a-Ga-Zn-O (cation ratio Ga:Zn = 1:2), Zn atom (bonded to 4 O; 3.51 Å from the defect) at an O vacancy with one H 3.8 Å away (charge -1; as H on metal; the missing O was bonded to 2 Ga and 1 Zn; the metals nearest to the vacant site are Zn at 1.7 Å, Ga at 1.8 Å, Zn at 2.1 Å, Zn at 2.4 Å and Zn at 2.8 Å) by r2SCAN (remark: not checked against measurements; a learned potential made the glass; metals trap two of the electrons, and in HSE06 such forms are almost never as stable as charge +1; without the cell's charged background, about 0.2 eV higher per unit of positive charge; with the core hole its sign may differ) → initial-state Zn 1s binding-energy shift (relative to its element's mean in the defect-free film) -0.33 eV, initial-state Zn 1s binding-energy shift (relative to the same atom without the defect) -0.08 eV
oxidative attack of Br2 on the Si–Si bond of Si(SiH3)(OH)2–SiH3 (a cluster representing silicon) in water, single-step oxidation in 1 M etchant, 3 extra water molecules treated explicitly by LC-ωPBE-D3(BJ)/SMD//B3LYP-D4 (remark: this method missed its lab check; the change with temperature is unreliable) → log10 of the Eyring rate per bond in s⁻¹ (80 °C, 1 mol/L of etchant) -0.5
SiH3N(CH3)2 adsorbed on Si-terminated Mo3Si(110) precovered with 17.7 Mo per nm², slab cell with a surface area of 1.35 nm² by RPBE//rev-vdW-DF2 (remark: the same calculation in rev-vdW-DF2 missed its lab check on clean surfaces; it may split as it lands) → adsorption energy (negative if bound) -2.35 eV, change in adsorption energy from the clean surface (positive if weaker) -1.25 eV
gaseous ClO2, name: chlorine dioxide by G0W0@ωB97X-D3(BJ)//ωB97X-D3(BJ) (remark: not checked against measurements) → binding energy of occupied level 13 (counted from the highest, with levels of like energy grouped) 32.4 eV, binding energy of occupied level 14 (counted from the highest, with levels of like energy grouped) 33.1 eV, binding energy of occupied level 15 (counted from the highest, with levels of like energy grouped) 36.6 eV
LaCl3(10-10) facet, reaction La* + 3 Cl* + PEt3(g) → La vacancy + LaCl3(PEt3)(g) at a top La atom (originally bonded to 8 Cl), 1.96 nm² slab cell by RPBE//r2SCAN+rVV10 (remark: not checked against measurements) → overall reaction energy per atom removed 1.36 eV
single Sb adatom at a close-packed step of fcc Co(100) by transition-state theory on RPBE (remark: the same calculation in r2SCAN+rVV10 missed its lab check on barriers; the prefactor is assumed, and may be tenfold off) → rate per path of descending the step by exchange (25 °C) 0.00072 s⁻¹, rate per path of descending the step by exchange (100 °C) 0.93 s⁻¹, rate per path of descending the step by exchange (250 °C) 3300 s⁻¹, rate per path of descending the step by exchange (400 °C) 300000 s⁻¹
hydroxyl-covered (0001) face of alpha-Al2O3 bearing 15.3 bridged OH groups per square nanometre, O atom (in C4H13AlNO; bonded to H and Al; accepting an H bond from O) of the adsorbed product of the step O-AlH2(NEtMe2)* + H2O → O-AlH(OH)(NEtMe2)* + H2 (earlier: AlH3(NEtMe2) binds at O-H and loses H as H2), at a coverage of 0.73/nm² by r2SCAN+rVV10 (remark: the product may have lower forms) → bond length O-H 0.96 Å, bond length O-Al 1.85 Å, hydrogen-bond length from H to its acceptor (accepted from O) 1.88 Å, height above the adsorbate-free surface's top heavy atom 2.2 Å
wet-etch step in which HF and H3O⁺ in water jointly break the Ga-N bond of the GaN cluster model Ga(NH2)2(NH3)-NHGa(NH2)2(NH3), 3 additional explicit water molecules, 1 M preassociated etchant, incoming ligand binds to the metal first by PBE0-D3(BJ)/SMD//B3LYP-D4 (remark: this method missed its lab check; the metal has fewer neighbors than in many solids, so may react far more easily than its film; the metal may hold too few waters; ωB97M-V's barriers on metals are below measured ones; forms with a further bridge, which can be much lower, were left out) → Gibbs energy barrier at 25 °C (largest rise from the reactants or any minimum reached first) 65.5 kJ/mol, log10 of the Eyring rate per bond in s⁻¹ (25 °C, 1 mol/L of preassociated etchant) 1.3
baddeleyite-type HfO2, defect pair of a tantalum-on-hafnium substitution and a silicon-on-hafnium substitution (TaHf–SiHf), lowest formation energy configuration for each q by DD-r2SCAN (remark: the supercell may bias an open shell's anisotropy; not checked against measurements) → slope of the formation energy with tensile biaxial strain in the (001) plane (charge 0) 108 meV/%, slope of the formation energy with tensile strain under uniaxial stress along [100] (charge 0) -27 meV/%
gas-phase protolysis Rh(acac)(cod) + CH3CH(CH3)OH → Rh(CH3CH(CH3)O)(cod) + Hacac, Hacac: acetylacetone (enol), acac: acetylacetonate, cod: 1,5-cyclooctadiene by collision-limit rate theory on PW6B95-D3(BJ)//ωB97X-D3(BJ) (remark: the same calculation in ωB97M-V missed its lab check on rates; no saddle was found, and the real rate may be far lower) → log10 of an upper bound on the rate constant in cm³ molecule⁻¹ s⁻¹ (100 °C, high-pressure limit) -26.2, log10 of an upper bound on the rate constant in cm³ molecule⁻¹ s⁻¹ (200 °C, high-pressure limit) -22.6, log10 of an upper bound on the rate constant in cm³ molecule⁻¹ s⁻¹ (300 °C, high-pressure limit) -20.2, log10 of an upper bound on the rate constant in cm³ molecule⁻¹ s⁻¹ (400 °C, high-pressure limit) -18.5
Zr (P63/mmc), in shear on (10-10) along [-12-10], other stresses relaxed by r2SCAN → strain energy (at 1.4% shear strain) 0.6 meV/atom, strain energy (at 3.5% shear strain) 3.9 meV/atom, strain energy (at 5.2% shear strain) 8.8 meV/atom, strain energy (at 6.1% shear strain) 11.8 meV/atom, strain energy (at 7% shear strain) 15.3 meV/atom, strain energy (at 7.9% shear strain) 19.0 meV/atom
solid Ga2(C12H26N2O2)2(Me)2 (C12H26N2O2 has SMILES CN(C)CCN(CC(C)(C)[O-])CC(C)(C)[O-]), molecular solid, space group: P21/c, formula units per primitive cell: 2, packing: hypothetical, from the Al analog by rev-vdW-DF2 → mean Ga-O bond length 1.957 Å, mean Ga-C bond length 1.969 Å, mean Ga-N bond length 2.342 Å, shortest intermolecular H-H contact 2.14 Å, shortest intermolecular N-H contact 2.62 Å, shortest intermolecular C-H contact 2.84 Å
wurtzite GaN with 16.7% Ca and 16.7% Si on the cation sublattice, film orientation (0001), 0% biaxial strain, single quasi-random Ga32Ca8Si8N48 supercell, mono-domain by LDA (remark: not checked against measurements) → elastic constant C11 285 GPa, elastic constant C12 128 GPa, elastic constant C13 105 GPa, elastic constant C33 293 GPa, elastic constant C44 76 GPa
a-In-Ga-O (cation ratio In:Ga = 1:5), Ga atom (neighbours O at 1.85, 1.86, 1.90 and 2.21 Å; H at 1.67 Å; nearest metal Ga at 2.94 Å; 1.67 Å from the defect) at an O vacancy holding two H (charge 0; as two H on metals; the missing O was bonded to 3 Ga; nearest metals Ga at 1.9 Å, Ga at 1.9 Å, Ga at 2.1 Å, Ga at 3.1 Å and Ga at 3.6 Å) by HSE06 ΔSCF on r2SCAN geometries (remark: not checked against measurements; a learned potential made the glass) → core-level Ga 2p binding-energy shift (relative to its element's mean in the defect-free film) -0.19 eV
single zinc adatom at a close-packed step of Cu(100) by transition-state theory on RPBE with r2SCAN+rVV10's prefactor (remark: the same calculation in r2SCAN+rVV10 missed its lab check on barriers; the prefactor is assumed, and may be tenfold off) → rate per path of descending the step by exchange (25 °C) 4000 s⁻¹, rate per path of descending the step by exchange (100 °C) 260000 s⁻¹, rate per path of descending the step by exchange (250 °C) 3e+07 s⁻¹, rate per path of descending the step by exchange (400 °C) 4.2e+08 s⁻¹
Co1 Si1 (P213, No. 198), He_i diffusion, p(He) = 1 bar, dilute-solution approximation, compound formation neglected by PBEsol + harmonic transition-state theory on rescaled r2SCAN geometries and vibrations (remark: not checked against measurements) → log10 of the permeability in atoms/(m s) (100 °C) -65.5, log10 of the permeability in atoms/(m s) (400 °C) -29.3, log10 of the permeability in atoms/(m s) (800 °C) -12.5
intermediate of the gas-phase reaction RuCp2 + Si(NH2)(OSiH3)3 → Ru(NH2)Cp + Si(OSiH3)3(cyclo[CHCHCHCHCH]), singlet, with both the old and the new bonds; second reactant: a molecular model of an amino group on oxide; surface modeled: silicon oxynitride by r2SCAN-D4//ωB97X-D3(BJ) (remark: not checked against measurements) → enthalpy at 298 K relative to the separated reactants 153.8 kJ/mol
amorphous Si2N2O network, reaction Si-N + CH3OH → Si-OCH3 + H-N of one molecule with one Si-N bond, one site chosen for a low TS energy: bond length 1.73 Å, Si under attack bound to 1 O and 3 N, departing N bound to 3 Si at 93° and 156° from the bond by r2SCAN+rVV10 (remark: barely checked against measurements; a learned potential made the glass; probably about 0.2 eV too low, to judge by coupled cluster on molecules; the attacked bond doesn't fully break; a higher saddle may lie on the way) → transition-state energy (relative to the free gas and the empty glass) 0.90 eV
SnF4(001) facet, reaction Sn* + 4 F* + 4 H2(g) → Sn vacancy + SnH4(g) + 4 HF(g) at a top Sn atom (originally bonded to 6 F), 1.65 nm² slab cell by RPBE//r2SCAN+rVV10 (remark: r2SCAN+rVV10 missed its lab check on which materials etch) → overall reaction energy per atom removed 2.66 eV
a-In-Zn-O (cation ratio In:Zn = 2:1), O atom (bonded to 2 In and 1 Zn; 3.75 Å from the defect) at interstitial H (charge -1; as a hydroxyl; nearest metals Zn at 2.4 Å, Zn at 2.7 Å, Zn at 2.7 Å, In at 2.8 Å and In at 2.9 Å) by LAK on r2SCAN geometries (remark: such values missed their lab check; a learned potential made the glass; it may ionize in a larger cell; metals trap two of the electrons, and in HSE06 such forms are almost never as stable as charge +1; includes a lasting rearrangement of the glass) → quadrupole coupling C_Q of ¹⁷O 4.66 MHz
aqueous [As(C6H4O2)(OH)4]⁻/[AsO(C6H4O2)]⁻ redox couple (reduction consumes 2 H⁺ and 2 e⁻ and releases 3 H2O), ligand, in any protonation state: catecholate by r2SCAN-D4/SMD//B3LYP-D4 with no outer waters (remark: the same calculation in ωB97M-V/SMD missed its lab check; the method's mean absolute error on like measurements is 0.26 V) → standard reduction potential vs SHE 0.34 V
unmodified Cu2O (111) surface, ordered monolayer of the carboxylic acid C7HF5O2 (R-COOH → RCOO* + H*, R = pentafluorophenyl, H* on a surface anion), areal density 2.15 nm⁻², 2-molecule supercell by r2SCAN+rVV10 on rev-vdW-DF2 geometries (remark: this kind of calculation missed its lab check; such changes were mostly too negative; a non-stoichiometric surface may be more stable; protons moved, so the layer isn't quite the equation's product; includes a rearrangement of the surface) → change in work function on coating (the step in the vacuum level, with no band bending) 0.10 eV
Ir(111)/wz-Ga0.67Sc0.33N(0001)/Ir(111) heterostructure under short-circuit conditions, 8-cation-layer monodomain film, zigzag-chain ordering of the minority cation, abrupt interfaces, face-centered cubic iridium strained to match by LDA on r2SCAN+rVV10 geometries (remark: the same calculation in r2SCAN+rVV10 missed its lab check; includes any change in the interface's bonding) → change in the electron barrier on polarization switching (pointing away from the electrode minus toward it) -0.45 eV
the gas-phase ligand exchange Pt(CH3)2(cod) + SiH2I2 → Pt(CH3)(cod)I + SiH2ICH3, cod: 1,5-cyclooctadiene by ωB97M-V//ωB97X-D3(BJ) → Eckart tunneling factor at the highest transition state (100 °C) 1, Eckart tunneling factor at the highest transition state (200 °C) 1, Eckart tunneling factor at the highest transition state (300 °C) 1, Eckart tunneling factor at the highest transition state (400 °C) 1